Calculated properties

We ran PET-OMat-S (machine-learned potential) on AgCrSSe (R3m) and found that its volume per atom is 18.8 A^3/atom.
When ordered Ta0.5Nb0.5N (P-6, no. 174) (+2% uniaxial deformation along [0001]) is calculated with GGA-PBEsol, the volume per atom is 11.3 A^3/atom.
We ran GGA-PBE on CdZnSSe (P3m1) and found that its volume per atom is 24.6 A^3/atom.
When In2AlAs3 (P3m1) (-1% uniaxial strain along [1-100]) is calculated with PET-MAD-S 1.6 (machine-learned potential), the volume per atom is 26.4 A^3/atom.